DFT results

Stillinger-Weber (force field) gives ordered HgS$_{0.75}$Te$_{0.25}$ [Pmn2$_1$] an elastic Debye temperature of 182.2 K.

GGA-PBEsol gives MgGa$_2$Se$_2$Te$_2$ [C2] an elastic Debye temperature of 205.0 K.

GGA-PBEsol predicts that RbAgH$_2$Br$_4$ [I222] has an elastic Debye temperature of 129.2 K.

r²SCAN predicts that Sc$_2$Al$_3$Si$_2$ [C2/m] has an elastic Debye temperature of 632.9 K.

PET-OMat-S (machine-learned potential) gives MnReFe$_4$Al$_6$ [C2/m] an elastic Debye temperature of 409.4 K.

MEAM (force field) gives Fe5Mn2Ni5 [C2/m] an elastic Debye temperature of 406.1 K.

PET-OMat-S (machine-learned potential) gives NiRu$_3$Co$_4$Si$_3$Ge [Pm] an elastic Debye temperature of 439.6 K.

GGA-PBEsol predicts that Ag$_5$BiTe$_6$ [C2/m] has an elastic Debye temperature of 185.0 K.

r²SCAN gives CuBSTe [I2$_1$2$_1$2$_1$] an elastic Debye temperature of 370.5 K.

GGA-PBEsol gives La$_2$WMoC$_3$ [Cm] an elastic Debye temperature of 393.1 K.

GGA-PBEsol gives NiAgBi$_2$ [P-3m1] an elastic Debye temperature of 189.8 K.

GGA-PBEsol predicts that Sr$_2$Pt$_2$Al$_3$ [C2/m] has an elastic Debye temperature of 284.0 K.